With ωB97M-V/SMD//B3LYP-D4, we obtain for B–F bond cleavage in [B(OH)3-F]⁻ by OH⁻ in aqueous solution (3 additional explicit water molecules, 1 M etchant, dissociative pathway) (remark: this method missed its lab check; continuum solvation is poor at so high a charge) a ΔE‡_elec(gas) contribution to ΔG‡ (25 °C) of 231.9 kJ mol⁻¹, a continuum solvation component of the Gibbs free energy barrier at 25 °C of -246.1 kJ mol⁻¹, a zero-point correction to the Gibbs free energy barrier at 25 °C of 14.8 kJ mol⁻¹, a thermal correction to ΔH‡ at 25 °C (ZPE not included) of -6.4 kJ mol⁻¹ and an entropic contribution (−TΔS‡) to the Gibbs free energy of activation at 25 °C of 64.4 kJ mol⁻¹. Calculations on the aqueous cleavage of the Si-N bond of Si(NH2)3-NH2 (a cluster model of silicon nitride) by water (helped by acetic acid) (3 additional explicit water molecules, 1 M etchant, associative mechanism) with ωB97M-V/SMD//B3LYP-D4 (remark: this method missed its lab check; ωB97M-V's Si-N barriers are far below those from measured etch rates) yield a ΔE‡_elec(gas) contribution to ΔG‡ (25 °C) of -6.9 kJ mol⁻¹, a continuum solvation component of the Gibbs free energy barrier at 25 °C of 60.6 kJ mol⁻¹, a zero-point correction to the Gibbs free energy barrier at 25 °C of -12.8 kJ mol⁻¹, a thermal correction to ΔH‡ at 25 °C (ZPE not included) of 2.1 kJ mol⁻¹ and an entropic contribution (−TΔS‡) to the Gibbs free energy of activation at 25 °C of -5.6 kJ mol⁻¹. With ωB97M-V/SMD//B3LYP-D4, we obtain for the oxidation of the Ge–Si bond in the SiGe cluster model GeH(GeH3)2-SiH3 by H2O2 in aqueous solution (microsolvated by 3 additional H2O, c(etchant) = 1 mol/L, oxidation in multiple steps) (remark: this method missed its lab check; ωB97M-V's barriers for Ge and SiGe are far above those from measured etch rates) a ΔE‡_elec(gas) contribution to ΔG‡ (25 °C) of 53.0 kJ mol⁻¹, a continuum solvation component of the Gibbs free energy barrier at 25 °C of 22.9 kJ mol⁻¹, a zero-point correction to the Gibbs free energy barrier at 25 °C of -0.6 kJ mol⁻¹, a thermal correction to ΔH‡ at 25 °C (ZPE not included) of -3.5 kJ mol⁻¹ and an entropic contribution (−TΔS‡) to the Gibbs free energy of activation at 25 °C of 59.8 kJ mol⁻¹. Calculations on the aqueous cleavage of the Si-N bond of Si(OH)2-NH in the ring Si(OH)2NH(SiH2NH)2 (a cluster model of silicon nitride) by OH⁻ (3 further explicit waters, etchant at 1 mol/L, associative path) with ωB97M-V/SMD//B3LYP-D4 (remark: this method missed its lab check; ωB97M-V's Si-N barriers are far below those from measured etch rates) yield a ΔE‡_elec(gas) contribution to ΔG‡ (25 °C) of 36.5 kJ mol⁻¹, a continuum solvation component of the Gibbs free energy barrier at 25 °C of 21.2 kJ mol⁻¹, a zero-point correction to the Gibbs free energy barrier at 25 °C of -6.7 kJ mol⁻¹, a thermal correction to ΔH‡ at 25 °C (ZPE not included) of -3.4 kJ mol⁻¹ and an entropic contribution (−TΔS‡) to the Gibbs free energy of activation at 25 °C of 6.1 kJ mol⁻¹. Calculations on the aqueous cleavage of the Si-O bond of Si(OH)3-OAs(OH)2 (a cluster model of arsenic-doped oxide) by HF (3 further explicit waters, etchant at 1 mol/L, associative path) with ωB97M-V/SMD//B3LYP-D4 (remark: this method missed its lab check) yield a ΔE‡_elec(gas) contribution to ΔG‡ (25 °C) of -31.9 kJ mol⁻¹, a continuum solvation component of the Gibbs free energy barrier at 25 °C of 20.3 kJ mol⁻¹, a zero-point correction to the Gibbs free energy barrier at 25 °C of 7.4 kJ mol⁻¹, a thermal correction to ΔH‡ at 25 °C (ZPE not included) of -1.0 kJ mol⁻¹ and an entropic contribution (−TΔS‡) to the Gibbs free energy of activation at 25 °C of 53.8 kJ mol⁻¹. With ωB97M-V/SMD//B3LYP-D4, we obtain for the aqueous cleavage of the Si-Si bond of SiH2(OH)-Si(SiH3)(GeH3)2 (a cluster model of SiGe) by F⁻ (3 further explicit waters, etchant at 1 mol/L, associative path) (remark: this method missed its lab check) a ΔE‡_elec(gas) contribution to ΔG‡ (25 °C) of -127.2 kJ mol⁻¹, a continuum solvation component of the Gibbs free energy barrier at 25 °C of 111.9 kJ mol⁻¹, a zero-point correction to the Gibbs free energy barrier at 25 °C of 8.3 kJ mol⁻¹, a thermal correction to ΔH‡ at 25 °C (ZPE not included) of -0.6 kJ mol⁻¹ and an entropic contribution (−TΔS‡) to the Gibbs free energy of activation at 25 °C of 56.4 kJ mol⁻¹. With ωB97M-V/SMD//B3LYP-D4, we obtain for the Si-N bond-breaking step in wet etching of SiCN (modeled by the Si(CH3)(OH)2-NHSiH3 cluster) by liquid water (3 additional explicit water molecules, pure water, associative mechanism) (remark: this method missed its lab check; ωB97M-V's Si-N barriers are far below those from measured etch rates) a ΔE‡_elec(gas) contribution to ΔG‡ (25 °C) of 41.4 kJ mol⁻¹, a continuum solvation component of the Gibbs free energy barrier at 25 °C of -5.9 kJ mol⁻¹, a zero-point correction to the Gibbs free energy barrier at 25 °C of 12.6 kJ mol⁻¹, a thermal correction to ΔH‡ at 25 °C (ZPE not included) of -4.9 kJ mol⁻¹ and an entropic contribution (−TΔS‡) to the Gibbs free energy of activation at 25 °C of 56.3 kJ mol⁻¹. With ωB97M-V/SMD//B3LYP-D4, we obtain for H3PO4 attack on a SiF3-OSi(OH)2F cluster representing SiO2 with Si–O bond rupture in aqueous medium (3 additional explicit water molecules, 1 M etchant, associative mechanism) (remark: this method missed its lab check) a ΔE‡_elec(gas) contribution to ΔG‡ (25 °C) of 30.9 kJ mol⁻¹, a continuum solvation component of the Gibbs free energy barrier at 25 °C of 8.6 kJ mol⁻¹, a zero-point correction to the Gibbs free energy barrier at 25 °C of -3.8 kJ mol⁻¹, a thermal correction to ΔH‡ at 25 °C (ZPE not included) of -1.6 kJ mol⁻¹ and an entropic contribution (−TΔS‡) to the Gibbs free energy of activation at 25 °C of 3.9 kJ mol⁻¹. Calculations on the cleavage of the Si–H bond in the SiGe cluster model SiH(GeH3)2-H by aqueous F⁻ (3 additional explicit water molecules, 1 M etchant, associative mechanism) with ωB97M-V/SMD//B3LYP-D4 (remark: this method missed its lab check) yield a ΔE‡_elec(gas) contribution to ΔG‡ (25 °C) of 6.1 kJ mol⁻¹, a continuum solvation component of the Gibbs free energy barrier at 25 °C of 61.4 kJ mol⁻¹, a zero-point correction to the Gibbs free energy barrier at 25 °C of -1.0 kJ mol⁻¹, a thermal correction to ΔH‡ at 25 °C (ZPE not included) of -1.6 kJ mol⁻¹ and an entropic contribution (−TΔS‡) to the Gibbs free energy of activation at 25 °C of 57.5 kJ mol⁻¹. Calculations on the aqueous cleavage of the Hf-O bond of Hf(OH)3-OY(OH)2(H2O) (a cluster model of doped or mixed HfO2) by F⁻ (3 added explicit waters, c(etchant) = 1 mol/L, via initial addition of the new group to the metal) with ωB97M-V/SMD//B3LYP-D4 (remark: this method missed its lab check; the metal has fewer neighbors than in many solids, so may react far more easily than its film; the metal may hold too few waters; ωB97M-V's barriers on metals are below measured ones; forms with a further bridge, which can be much lower, were left out) yield a ΔE‡_elec(gas) contribution to ΔG‡ (25 °C) of 24.5 kJ mol⁻¹, a continuum solvation component of the Gibbs free energy barrier at 25 °C of 34.1 kJ mol⁻¹, a zero-point correction to the Gibbs free energy barrier at 25 °C of -0.7 kJ mol⁻¹, a thermal correction to ΔH‡ at 25 °C (ZPE not included) of -1.5 kJ mol⁻¹ and an entropic contribution (−TΔS‡) to the Gibbs free energy of activation at 25 °C of 2.0 kJ mol⁻¹. With ωB97M-V/SMD//B3LYP-D4, we obtain for the aqueous cleavage of the Si-O bond of Si(OH)3-OSi(OH)3 (a cluster model of SiO2) by OH⁻ with N(CH3)4⁺ (3 further explicit waters, etchant at 1 mol/L, its parts already together, associative path) (remark: this method missed its lab check) a ΔE‡_elec(gas) contribution to ΔG‡ (25 °C) of 50.3 kJ mol⁻¹, a continuum solvation component of the Gibbs free energy barrier at 25 °C of 10.4 kJ mol⁻¹, a zero-point correction to the Gibbs free energy barrier at 25 °C of -8.8 kJ mol⁻¹, a thermal correction to ΔH‡ at 25 °C (ZPE not included) of -6.3 kJ mol⁻¹ and an entropic contribution (−TΔS‡) to the Gibbs free energy of activation at 25 °C of 12.7 kJ mol⁻¹. Calculations on the aqueous cleavage of the Si-O bond of Si(OH)3-OAl(OH)3⁻ (a cluster model of a silicate of Al) by water (3 additional explicit water molecules, pure water, associative mechanism) with ωB97M-V/SMD//B3LYP-D4 (remark: this method missed its lab check; the metal has fewer neighbors than in many solids, so may react far more easily than its film; the metal may hold too few waters; forms with a further bridge, which can be much lower, were left out) yield a ΔE‡_elec(gas) contribution to ΔG‡ (25 °C) of 140.9 kJ mol⁻¹, a continuum solvation component of the Gibbs free energy barrier at 25 °C of -27.6 kJ mol⁻¹, a zero-point correction to the Gibbs free energy barrier at 25 °C of -6.8 kJ mol⁻¹, a thermal correction to ΔH‡ at 25 °C (ZPE not included) of -3.7 kJ mol⁻¹ and an entropic contribution (−TΔS‡) to the Gibbs free energy of activation at 25 °C of 7.0 kJ mol⁻¹. With ωB97M-V/SMD//B3LYP-D4, we obtain for the Si-Si bond-breaking attack of H2F3⁻(aq) on the Si(SiH3)2(OH)-SiH3 cluster model of silicon (3 additional explicit water molecules, 1 M etchant, associative mechanism) (remark: this method missed its lab check) a ΔE‡_elec(gas) contribution to ΔG‡ (25 °C) of -45.3 kJ mol⁻¹, a continuum solvation component of the Gibbs free energy barrier at 25 °C of 64.5 kJ mol⁻¹, a zero-point correction to the Gibbs free energy barrier at 25 °C of 3.1 kJ mol⁻¹, a thermal correction to ΔH‡ at 25 °C (ZPE not included) of 0.4 kJ mol⁻¹ and an entropic contribution (−TΔS‡) to the Gibbs free energy of activation at 25 °C of 54.4 kJ mol⁻¹. With ωB97M-V/SMD//B3LYP-D4, we obtain for the aqueous oxidation of the Si-Si bond of Si(SiH3)F2-SiH3 (a cluster model of silicon) by H2O2 with H3O⁺ (3 further explicit waters, etchant at 1 mol/L, its parts already together, multistep oxidation) (remark: this method missed its lab check) a ΔE‡_elec(gas) contribution to ΔG‡ (25 °C) of 94.7 kJ mol⁻¹, a continuum solvation component of the Gibbs free energy barrier at 25 °C of -65.8 kJ mol⁻¹, a zero-point correction to the Gibbs free energy barrier at 25 °C of 1.1 kJ mol⁻¹, a thermal correction to ΔH‡ at 25 °C (ZPE not included) of -0.8 kJ mol⁻¹ and an entropic contribution (−TΔS‡) to the Gibbs free energy of activation at 25 °C of 54.2 kJ mol⁻¹. Calculations on the aqueous SiF3-OSiF3 + HF + H3O⁺ reaction (Si–O cleavage, SiO2 cluster model) (microsolvated by 3 additional H2O, c(preassociated etchant) = 1 mol/L, associative path) with ωB97M-V/SMD//B3LYP-D4 (remark: this method missed its lab check; rough, as its top isn't a saddle) yield a ΔE‡_elec(gas) contribution to ΔG‡ (25 °C) of -17.6 kJ mol⁻¹, a continuum solvation component of the Gibbs free energy barrier at 25 °C of -16.9 kJ mol⁻¹, a zero-point correction to the Gibbs free energy barrier at 25 °C of 11.5 kJ mol⁻¹, a thermal correction to ΔH‡ at 25 °C (ZPE not included) of 3.1 kJ mol⁻¹ and an entropic contribution (−TΔS‡) to the Gibbs free energy of activation at 25 °C of 51.8 kJ mol⁻¹. Calculations on the aqueous oxidation of the Ge-Si bond of Ge(OSiH3)(SiH3)2-SiH3 (a cluster model of SiGe under its native oxide) by H2O2 (3 further explicit waters, etchant at 1 mol/L, multistep oxidation) with ωB97M-V/SMD//B3LYP-D4 (remark: this method missed its lab check; ωB97M-V's barriers for Ge and SiGe are far above those from measured etch rates) yield a ΔE‡_elec(gas) contribution to ΔG‡ (25 °C) of -6.5 kJ mol⁻¹, a continuum solvation component of the Gibbs free energy barrier at 25 °C of 42.2 kJ mol⁻¹, a zero-point correction to the Gibbs free energy barrier at 25 °C of 6.1 kJ mol⁻¹, a thermal correction to ΔH‡ at 25 °C (ZPE not included) of -4.5 kJ mol⁻¹ and an entropic contribution (−TΔS‡) to the Gibbs free energy of activation at 25 °C of 63.4 kJ mol⁻¹.